Computed values

ZrSi<sub>2</sub> (Cmcm, no. 63), Cl bound to the Zr vacancy, Cl with 3 Zr and 7 Si neighbors, host Si shifted to off-lattice positions / r2SCAN / smallest ħω of the three localized Cl modes in a rigid host lattice 22 meV / intermediate ħω of the three localized Cl modes in a rigid host lattice 24 meV / highest vibrational mode energy ħω of Cl (host atoms fixed) 25 meV
TaSi<sub>2</sub> (P6<sub>2</sub>22, no. 180), Cl bound to the Si vacancy, 5 Ta and 7 Si around the chlorine atom / r2SCAN / smallest ħω of the three localized Cl modes in a rigid host lattice 27 meV / intermediate ħω of the three localized Cl modes in a rigid host lattice 33 meV / highest vibrational mode energy ħω of Cl (host atoms fixed) 33 meV
IrO<sub>2</sub> (P4<sub>2</sub>/mnm, no. 136), Cl<sub>i</sub> center, lowest-energy site, Cl kicks out O and occupies its site, Cl coordinated by 3 Ir and 2 O, host O displaced off-lattice / r2SCAN / smallest ħω of the three localized Cl modes in a rigid host lattice 10 meV / intermediate ħω of the three localized Cl modes in a rigid host lattice 56 meV / highest vibrational mode energy ħω of Cl (host atoms fixed) 69 meV
MoSi2 (I4/mmm), Cl trapped at a vacancy of Si, Cl next to 5 Mo and 9 Si / r2SCAN / smallest ħω of the three localized Cl modes in a rigid host lattice 28 meV / intermediate ħω of the three localized Cl modes in a rigid host lattice 28 meV / highest vibrational mode energy ħω of Cl (host atoms fixed) 31 meV